At the r²SCAN+rVV10 level, a neutral selenium-on-lead antisite (site 3 of 4) in Pb4S3Se in #65 (32-atom cell, from the pure elements) (remark: doubtful: it includes the strain energy of another functional's geometry) shows a defect formation enthalpy ΔH_f of 2.50 eV.
According to HSE06 hybrid DFT, 211 MAX phase V2AlC has an electronic density of states near the Fermi level (within about 0.4 eV) of 0.414 states/eV per atom.
According to EAM (force field), AuAg4 in #87 (remark: without LO-TO splitting) has a highest Γ-point phonon frequency of 162 1/cm.
According to DFT (PBEsol), Ca6GaAl in #139 has a mean atomic volume of 32.2 Å³ per atom.
At the HSE06 hybrid DFT level, a (0 0 1) slab of CoGa2Al6 in #71 (12.5 Å film) (remark: doubtful: it includes the strain energy of another functional's geometry) shows a surface energy γ of 0.96 J/m2.
At the SOGGA level, V3CuAg in Fmm2 (remark: doubtful: it includes the strain energy of another functional's geometry) shows an energy of mixing ΔE_mix (reference states: V3Cu2 and V3Ag2, both in space group I4/mmm) of 13.27 meV/atom.
According to HSE06 hybrid DFT, a (1 1 0) slab of Sc2ZnGa in #225 (11.7 Å film) has a theoretical energy gap of 0.00 eV.
At the DFT (PBEsol) level, F substituting for O (site 1 of 3) in YIrO5 in C2/c (1 in 20) shows a lattice constant a of 8.883 Å, a lattice constant b of 6.468 Å, a cell length c of 7.403 Å, an average bond length at the dopant site (2 nearest neighbors) of 2.098 Å and a change in average atomic volume of 0.990 %.